the dissociation of adsorbed CH3CH(CH3)NCHCNCH(CH3)CH3 into adsorbed CH3CH(CH3)NCHCNC(CH3)CH3 and H on the Co/Si-terminated CoSi2(110) surface was studied in r²SCAN+rVV10//rev-vdW-DF2 (remark: the same calculation in rev-vdW-DF2 missed its lab check), where its activation barrier from the adsorbed reactant equals 1.07 eV.

Within r²SCAN+rVV10//rev-vdW-DF2, the reaction CF* → C* + F* on Ru(0001) precovered with 3.9 C per nm² (1.02 nm² cell) (remark: the same calculation in rev-vdW-DF2 missed its lab check on clean surfaces' barriers; the layer rearranges into a higher form than its reference, and a lower one may exist; the search may have missed a lower arrangement of the layer) is found to have an activation barrier from the adsorbed reactant of 1.35 eV, a reverse activation barrier from the separately adsorbed products of 1.20 eV and an energy of the transition state less that on the clean surface, both relative to the gas of 0.93 eV.

Cl loss from SiClI2* to give SiI2* and Cl* on the Si-terminated (210) facet of HfSi (axis convention b < c < a) was studied in optB88-vdW//rev-vdW-DF2 (remark: the same calculation in rev-vdW-DF2 missed its lab check; only an estimate, as no saddle converged), where its activation barrier from the adsorbed reactant equals 0.17 eV.

the reaction CH3CH2I* → C2H5* + I* on Ir(111) precovered with 2.9 PF3 per nm² (1.03 nm² cell) was studied in RPBE//rev-vdW-DF2, where its activation barrier from the adsorbed reactant equals 1.02 eV, its reverse activation barrier from the separately adsorbed products equals 1.80 eV and its energy of the transition state less that on the clean surface, both relative to the gas equals 0.63 eV.

Within r²SCAN+rVV10//rev-vdW-DF2, CN(ads) → C(ads) + N(ads) over Al-terminated Ni2Al3 (10-11) (remark: the same calculation in rev-vdW-DF2 missed its lab check) is found to have an activation barrier from the adsorbed reactant of 1.75 eV.

dissociation of adsorbed Si2H6 into 2 adsorbed SiH3 on the Si-terminated NbSi2(10-12) surface precovered with 9.1 Cl per nm² (surface cell area 1.53 nm²) was studied in r²SCAN+rVV10//rev-vdW-DF2 (remark: the same calculation in rev-vdW-DF2 missed its lab check on clean surfaces' barriers; the surface itself rearranges; the layer rearranges into a lower form than its reference; an adsorbed state may be short-lived; it may split as it lands; the layer has a lower arrangement that the search missed; counts from the reactant's rearranged layer; the top may be too high, as its layer is in a higher form than the reactant's; the search may have missed a lower arrangement of the layer; may include a further rebuilding of the surface; getting through the layer probably has a higher barrier; only an estimate, as no saddle converged), where its activation barrier from the adsorbed reactant equals 1.70 eV.

Within RPBE//rev-vdW-DF2, the dissociation of Rh(acac)3* into Rh(acac)2* and acac* on Rh(211) with 11.2 preadsorbed B atoms per nm² (1.78 nm² cell, acac: acetylacetonate) (remark: the surface itself rearranges; DFT didn't follow the whole path; the reactant is unbound in this method, so this means little) is found to have an activation barrier from the adsorbed reactant of 1.87 eV.

the reaction HI* → H* + I* on Al/Cu-terminated η2-CuAl(001) (axes b < c < a) was studied in optB88-vdW//rev-vdW-DF2 (remark: the same calculation in rev-vdW-DF2 missed its lab check; the saddle is mainly another motion than the bond's breaking), where its activation barrier from the adsorbed reactant equals 0.06 eV and its energy of the transition state relative to the gas-phase reactant equals -0.36 eV.

the reaction SiIN(C(CH3)(NCH3))(CH3)* ⟶ SiN(C(CH3)(NCH3))(CH3)* + I* on a NiSi(010) slab terminated by Ni and Si (cell axes ordered b < a < c) was studied in RPBE//rev-vdW-DF2, where its activation barrier from the adsorbed reactant equals 0.19 eV.

Within rev-vdW-DF2, the reaction MoHCp2* → MoCp2* + H* on Si-terminated hexagonal MoSi2(10-11) (remark: this method missed its lab check; the surface itself rearranges) is found to have an activation barrier from the adsorbed reactant of 0.31 eV.

the surface reaction Ru(CH3C(CH2)CH3)Cl(CO)3(ads) → RuCl(CO)3(ads) + CH3C(CH2)CH3(ads) on RuAl(110) with mixed Al/Ru termination was studied in RPBE//rev-vdW-DF2 (remark: a ligand is bound by another atom than usual; the barrier may be far too high, as the path may not begin at the reactant's lowest pose), where its activation barrier from the adsorbed reactant equals 0.87 eV.

Within RPBE//rev-vdW-DF2, the cleavage of Si2H6* into SiH3SiH2* and H* on the (100) face of Co/Si-terminated CoSi predosed with 2.6 acac per square nanometre (1.56 nm² cell, acac: acetylacetonate) (remark: the surface itself rearranges; the layer rearranges into a higher form than its reference, and a lower one may exist; it may split as it lands; the reactant is unbound in this method, so this means little) is found to have an activation barrier from the adsorbed reactant of 0.10 eV.

Within RPBE//rev-vdW-DF2, the reaction W((CH3)3CN)* → W* + (CH3)3CN* on W(110) (remark: a bond is so stretched that an adsorbate may be little more than its pieces; a ligand is bound by another atom than usual) is found to have an activation barrier from the adsorbed reactant of 0.71 eV.

Within optB88-vdW//rev-vdW-DF2, the reaction cyclo[CCCCHCHCH]* → CCHCHCHCC* on Si-terminated tetragonal WSi2(112) precovered with 14.5 Si per nm² (1.24 nm² cell) (remark: the same calculation in rev-vdW-DF2 missed its lab check on clean surfaces' barriers; the surface itself rearranges; the layer rearranges into a lower form than its reference; the search may have missed a lower arrangement of the layer) is found to have an activation barrier from the adsorbed reactant of 2.31 eV.

Within RPBE//rev-vdW-DF2, the reaction HfI3* → HfI2* + I* on Hf/N-terminated HfN(100) is found to have an activation barrier from the adsorbed reactant of 0.22 eV.

the dissociation of adsorbed MoBr4 into adsorbed MoBr3 and Br on O-precovered Mo(110) (10.7 O atoms per nm²) (surface cell area 1.12 nm²) was studied in optB88-vdW//rev-vdW-DF2 (remark: the same calculation in rev-vdW-DF2 missed its lab check on clean surfaces' barriers; a bond is so stretched that an adsorbate may be little more than its pieces; the layer rearranges into a higher form than its reference, and a lower one may exist; it may split as it lands; the layer has a lower arrangement that the search missed), where its activation barrier from the adsorbed reactant equals 0.05 eV.

Within RPBE//rev-vdW-DF2, the reaction AlH(CH3)2* → AlH(CH3)* + CH3* on Al/Ni-terminated NiAl(110) precovered with 3.0 Me-amd per nm² (1.64 nm² cell, Me-amd: N,N'-dimethylacetamidinate) (remark: the barrier may be too high, as the path starts above the reactants' lowest state; the layer rearranges into a higher form than its reference, and a lower one may exist; the reactant is unbound in this method, so this means little) is found to have an activation barrier from the adsorbed reactant of 0.40 eV.

the HCl* to Cl* + H* step over Si-terminated NiSi2(111) pre-covered by Ni at 15.6 per nm² (surface cell area 1.15 nm²) was studied in optB88-vdW//rev-vdW-DF2 (remark: the same calculation in rev-vdW-DF2 missed its lab check on clean surfaces' barriers), where its activation barrier from the adsorbed reactant equals 0.08 eV, its reverse activation barrier from the separately adsorbed products equals 0.60 eV and its energy of the transition state relative to the gas-phase reactant equals -0.32 eV.

the elementary step CH3CC* + * → CH2CC* + H* on Mo5Si3(110) with Si termination was studied in optB88-vdW//rev-vdW-DF2 (remark: the same calculation in rev-vdW-DF2 missed its lab check; the barrier may be too low, as DFT didn't follow the whole path), where its activation barrier from the adsorbed reactant equals 1.47 eV.

the reaction CN* → C* + N* on Pt(111) was studied in RPBE//rev-vdW-DF2 (remark: the saddle has no imaginary mode on a rigid slab; a much lower path may exist), where its activation barrier from the adsorbed reactant equals 1.85 eV.

the N(CH3)2 ligand dissociation Ti(N(CH3)2)4* → Ti(N(CH3)2)3* + N(CH3)2* on the Si-terminated (111) surface of C54 TiSi2 at an H precoverage of 13.2 nm⁻² (surface cell area 1.82 nm²) was studied in rev-vdW-DF2 (remark: this method missed its lab check on clean surfaces' barriers; the surface itself rearranges; the layer rearranges into a lower form than its reference; the layer has a lower arrangement that the search missed; counts from the reactant's rearranged layer; the top may be too high, as its layer is in a higher form than the reactant's; the search may have missed a lower arrangement of the layer; may include a further rebuilding of the surface), where its activation barrier from the adsorbed reactant equals 1.31 eV.